4H-SiC (#186), substitutional magnesium on the carbon site, 4H polytype, C k site, charge state +4, off-site Mg resembling an interstitial-vacancy pair, free-carrier scattering neglected, defect concentration 1×10²⁰ cm⁻³, directionally averaged by PBEsol (partly with r2SCAN force constants) + T-matrix and Boltzmann transport (remark: the same calculation in r2SCAN missed its lab check on dopants that give free carriers; the defect's scattering is probably a little low; from a small supercell, whose images affect the defect strongly; rough, as an atom is too loosely held to be harmonic) => κ<sub>ph</sub> at 300 K for a 20 nm phonon-boundary scattering length 21.0 W/(m K), κ<sub>ph</sub> at 300 K for a 100 nm phonon-boundary scattering length 40.6 W/(m K), κ<sub>ph</sub> at 300 K for a 1000 nm phonon-boundary scattering length 70.5 W/(m K)
alpha-Al<sub>2</sub>O<sub>3</sub>, substitutional nitrogen on the oxygen site, direction-averaged, q = -1, n<sub>def</sub> = 1e20 cm⁻³, carrier-phonon scattering not included by r2SCAN + T-matrix and Boltzmann transport (remark: this method missed its lab check on dopants that give free carriers; the defect's scattering is probably a little low) => κ<sub>ph</sub> at 300 K for a 20 nm phonon-boundary scattering length 12.7 W/(m K), κ<sub>ph</sub> at 300 K for a 100 nm phonon-boundary scattering length 21.6 W/(m K), κ<sub>ph</sub> at 300 K for a 1000 nm phonon-boundary scattering length 32.2 W/(m K)
bixbyite In<sub>2</sub>O<sub>3</sub>, copper interstitial defect, q = +1, no scattering by free electrons or holes by PBEsol (partly with r2SCAN force constants) + T-matrix and Boltzmann transport (remark: the same calculation in r2SCAN missed its lab check on dopants that give free carriers; the defect's scattering is probably a little low; rough, as it's largely extrapolated to long waves; rough, as an atom is too loosely held to be harmonic) => κ<sub>lat</sub>(300 K) at a defect concentration of 1×10²¹ cm⁻³ 2.88 W/(m K)
wurtzite ZnO, substitutional boron on the zinc site, net charge +1 per defect, number density 1 x 10^20/cm^3, scattering by free charge carriers excluded by PBEsol (partly with r2SCAN force constants) + T-matrix and Boltzmann transport (remark: the same calculation in r2SCAN missed its lab check on dopants that give free carriers; the defect's scattering is probably a little low) => κ<sub>lat</sub> perpendicular to c at 300 K 33.4 W/(m K), phonon thermal conductivity parallel to the c-axis at T = 300 K 37.1 W/(m K)
monoclinic HfO<sub>2</sub>, substitutional yttrium on the hafnium site, charge state -1, free-carrier scattering neglected, directionally averaged by r2SCAN + T-matrix and Boltzmann transport (remark: this method missed its lab check on dopants that give free carriers; the defect's scattering is probably a little low; the host's anharmonic force constants fit less well than usual) => κ<sub>L</sub> at 300 K with 1 × 10¹⁷ defects/cm³ 13.0 W/(m K), k<sub>L</sub> (300 K, defect conc. 1e18 cm⁻³) 13.0 W/(m K), phonon thermal conductivity at 300 K and a defect density of 1 × 10¹⁹ cm⁻³ 12.9 W/(m K), κ<sub>latt</sub>(300 K) at a defect concentration of 1×10²⁰ cm⁻³ 12.2 W/(m K), κ<sub>lat</sub>(300 K) at a defect concentration of 1×10²¹ cm⁻³ 8.89 W/(m K)
wurtzite AlN, oxygen interstitial defect, defect charge +1, spin moment 1 μ<sub>B</sub>, n<sub>def</sub> = 1×10²⁰ cm⁻³, scattering by free carriers excluded, direction-averaged by HSE06 (partly with r2SCAN force constants) + T-matrix and Boltzmann transport (remark: the same calculation in r2SCAN missed its lab check on dopants that give free carriers; the defect's scattering is probably a little low; leaves out scattering by the defect's spin or reorientation) => lattice thermal conductivity at 300 K with defect scattering from force-constant changes only (defect mass neglected) 206 W/(m K)
c-BN, substitutional tungsten on the boron site, 1 × 10^20 defects per cm^3, each with charge +1 and 2 unpaired electrons, no phonon scattering by free carriers by HSE06 (partly with r2SCAN force constants) + T-matrix and Boltzmann transport (remark: the same calculation in r2SCAN missed its lab check on dopants that give free carriers; the defect's scattering is probably a little low; leaves out scattering by the defect's spin or reorientation; from a small supercell, whose images affect the defect strongly) => κ<sub>ph</sub> at 300 K for a 20 nm phonon-boundary scattering length 57.5 W/(m K), κ<sub>ph</sub> at 300 K for a 100 nm phonon-boundary scattering length 141 W/(m K), κ<sub>ph</sub> at 300 K for a 1000 nm phonon-boundary scattering length 237 W/(m K)
C (Fd-3m), interstitial N, charge +1, no free-carrier scattering, 1e20 defects/cm³ by r2SCAN + T-matrix and Boltzmann transport (remark: this method missed its lab check on dopants that give free carriers) => κ<sub>ph</sub> at 300 K for a 20 nm phonon-boundary scattering length 59.6 W/(m K), κ<sub>ph</sub> at 300 K for a 100 nm phonon-boundary scattering length 148 W/(m K), κ<sub>ph</sub> at 300 K for a 1000 nm phonon-boundary scattering length 263 W/(m K)